Computed values

TaNbAu8 (Cmmm) by SevenNet-0 (machine-learned potential) (remark: doubtful: it relaxed to a cell whose proportions differ from the given one's by over 8%) => formation enthalpy -0.1 eV/atom
CdNaCsS2 (P3m1, #156) by LDA (VWN) => electron effective mass m* 0.19 m_e
Zn2Au4HfMg (P4/mmm, #123) by LDA => calculated VBM–CBM gap 0.0 eV
Sc2AlN3 (P-3m1) by r2SCAN => average volume per atom 10 Å³/atom
ZrGe (Fm-3m, #225) by r2SCAN => elastic stiffness coefficient c44 31.61 GPa, ν_H 0.298, polycrystalline P-wave velocity 5.327 km s⁻¹, v_t (polycrystal) 2.858 km s⁻¹, Debye characteristic temperature from elastic data 347.4 K
Ta2NbC2 (R-3m, #166) by r2SCAN => average volume per atom 13 Å³/atom
Ga4B2PSb5 (P3m1, #156) by MACE-MPA-0 (machine-learned potential) => average volume per atom 24 Å³/atom
KPO3 (R3m, #160) by PBEsol => elastic stiffness coefficient c13 4.03 GPa, elastic stiffness coefficient c33 16.90 GPa, elastic stiffness coefficient c44 3.84 GPa, ν_H 0.329, polycrystalline P-wave velocity 2.933 km s⁻¹, v_t (polycrystal) 1.482 km s⁻¹
Na3H3I2ClBr3 (Cm) by DD-RSH-CAM+SOC => calculated VBM–CBM gap 5.9 eV
Zn3V (Pm-3m, #221) by PBEsol => elastic stiffness coefficient c44 100.6 GPa, ν_H 0.267, polycrystalline P-wave velocity 5.564 km s⁻¹, v_t (polycrystal) 3.139 km s⁻¹, Debye characteristic temperature from elastic data 439.5 K
half-Heusler FeTaSb, (111) biaxial strain, ε = +0.8% by PBEsol+DMFT => largest lasting magnetic moment of any d shell in the paramagnetic regime 0.000 μB, largest instantaneous d-electron local moment 1.648 μB
Cu2FePd3 (P4/mmm, #123) by HSEsol => calculated VBM–CBM gap 0.0 eV
Ti3ZrN4O2 (Amm2, #38) by AM05 (remark: doubtful) => direction-averaged optical dielectric constant 8.714, isotropically averaged refractive index n(λ → ∞) 2.952
Al3Ni4W (I4/mmm, #139) by PBEsol => DOS within ~0.2 eV of E_F 0.525 states/eV per atom, VRH shear modulus G 59.28 GPa, E_Hill 160.9 GPa, elastic stiffness coefficient c11 332.4 GPa, elastic stiffness coefficient c12 62.05 GPa, elastic stiffness coefficient c13 161.4 GPa
Ca4Ag3AuP4 (Imm2) by SevenNet-l3i5 (machine-learned potential) => average volume per atom 21 Å³/atom
Mg2AuAg (Fm-3m), started as Fm-3m by PBEsol => electron-phonon coupling constant λ 0.269, electron mean free path at 300 K 21.88 nm
GaB4P4Sb (Imm2, #44) by r²SCAN-L => calculated VBM–CBM gap 0.0 eV
B2 ZnY by r2SCAN => calculated VBM–CBM gap 0.0 eV [measured: band gap 0 eV (a metal, no gap)]
ZnMgGeO4 (Cmc2_1, #36) by r2SCAN => directionally averaged hole effective mass (harmonic mean) 1.546 m_e, highest zone-center phonon frequency of the computed cell 716.5 1/cm
CuMo4 (I4/m, #87), at the lattice parameters of Mo4Ag by r2SCAN => electron-phonon resistivity at 300 K 51 μΩ-cm
FePbO3 (Pm-3m, #221) by rSCAN => net spin moment 0.8 μB per atom
TiHf3O8 (P-43m, #215) by PET-OMat-S (machine-learned potential) => κ_l,avg (300 K) 3.482 W/m-K, mean phonon thermal conductivity κ_ph at 300 K, excluding phonon-isotope scattering 3.486 W/m-K
Rb2LiSb (F-43m) by r2SCAN => average volume per atom 34 Å³/atom
Pt3CaB2 (P6/mmm, #191) by LDA => formation enthalpy -0.6 eV/atom